Formula, Space group, System, observed, Functional, Remark, Result
TbTaO4, C2/c, interstitial Ta, -, r²SCAN with HSE06 band edges, further charges may be stable; 4f levels left out, transition level above valence band (+1/0) 4.39 eV; transition level below conduction band (+1/0) 1.32 eV; transition level above valence band (0/-1) 4.71 eV; transition level below conduction band (0/-1) 1.00 eV
Sb1 Sc1 Se3, No. 11, Ni-on-Sc substitution, -, r²SCAN+rVV10 with HSE06 band edges, further charges may be stable, transition level above valence band (-1/-3) 0.78 eV; transition level below conduction band (-1/-3) 0.35 eV
ordered ZnSe0.875S0.125, No. 216, H at an interstitial site, -, r²SCAN with HSE06 band edges, -, transition level above valence band (+1/-1) 1.72 eV; transition level below conduction band (+1/-1) 0.76 eV
BaY2Si2O7F2, P-1, "F vacancy, site 2i at 0.35 0.48 0.07", -, r²SCAN with HSE06 band edges, further charges may be stable, transition level above valence band (+1/0) 5.34 eV; transition level below conduction band (+1/0) 1.59 eV; transition level above valence band (0/-1) 6.14 eV; transition level below conduction band (0/-1) 0.79 eV
cubic Sc2O3, Ia-3, Sc vacancy, -, HSE, the host may rearrange around v_Sc(+2); the host may rearrange around v_Sc(+1); a lower state of v_Sc(+2) may be missing, transition level above valence band (+2/+1) 0.69 eV; transition level below conduction band (+2/+1) 5.01 eV
wolframite-type ScNbO4, -, Sc antisite on the Nb site, -, HSE, further charges may be stable, transition level above valence band (+3/+2) 0.59 eV; transition level below conduction band (+3/+2) 4.62 eV; transition level above valence band (+2/0) 1.13 eV; transition level below conduction band (+2/0) 4.07 eV; transition level above valence band (0/-2) 1.35 eV; transition level below conduction band (0/-2) 3.86 eV
Ge1 Nb2 O6, No. 9, "W-on-Nb substitution, 4a position with (x, y, z) = (0.33, 0.26, 0.02)", -, DD-RSH-CAM, further charges may be stable, transition level above valence band (+1/0) 2.09 eV; transition level below conduction band (+1/0) 0.99 eV
Hf1 Mg2 O4, No. 12, Mg self-interstitial, -, r²SCAN with HSE06 band edges, -, transition level above valence band (+2/+1) 4.58 eV; transition level below conduction band (+2/+1) 0.90 eV
h-BN, -, W-on-B substitution, -, r²SCAN+rVV10 with HSE06 band edges, -, transition level above valence band (-1/-2) 5.42 eV; transition level below conduction band (-1/-2) 0.10 eV
Ga2 O4 Sr1, No. 14, "Mn-on-Ga substitution, reduced coordinates (0.22, 0.56, 0.37), position 4e", -, r²SCAN with HSE06 band edges, further charges may be stable, transition level above valence band (+2/+1) 1.63 eV; transition level below conduction band (+2/+1) 3.30 eV; transition level above valence band (+1/0) 2.55 eV; transition level below conduction band (+1/0) 2.38 eV; transition level above valence band (0/-1) 3.70 eV; transition level below conduction band (0/-1) 1.24 eV
C3 N6 Sc2, No. 167, Zr-on-Sc substitution, -, r²SCAN with HSE06 band edges, further charges may be stable, transition level above valence band (+1/-1) 3.65 eV; transition level below conduction band (+1/-1) 1.01 eV; transition level above valence band (-1/-2) 4.28 eV; transition level below conduction band (-1/-2) 0.39 eV
diamond-cubic Ge, Fd-3m, Ga on Ge's site, "Ge (Fd-3m): defect level above the valence band 10.8 meV, or 0.0108 eV (for Ga, acceptor, ground state); Ge (diamond, Fd-3m): defect level above the valence band 0.0108 eV (for Ga, acceptor)", r²SCAN with HSE06 band edges, -, transition level above valence band (0/-1) 0.01 eV; transition level below conduction band (0/-1) 0.75 eV
ordered Mg0.125Zn0.875O, No. 156, "N-on-O substitution, 1b site (1/3, 2/3, 0.88)", -, r²SCAN with HSE06 band edges, further charges may be stable, transition level above valence band (0/-1) 1.72 eV; transition level below conduction band (0/-1) 1.10 eV
Pb5ZrTi4O15, Cmm2, "Zr on Ti's site, site 4e at 0 0.3 0.45", -, r²SCAN with HSE06 band edges, -, transition level above valence band (+2/0) 0.01 eV; transition level below conduction band (+2/0) 3.20 eV
As1 P1 Si1 Zn1, No. 9, H at an interstitial site, -, HSE, -, transition level above valence band (+1/-1) 1.07 eV; transition level below conduction band (+1/-1) 0.74 eV
zinc-blende CdTe, No. 216, H–vacancy complex (H(i)–V(Te)), -, r²SCAN, -, transition level above valence band (+3/+1) -0.25 eV; transition level above valence band (+1/-1) 1.11 eV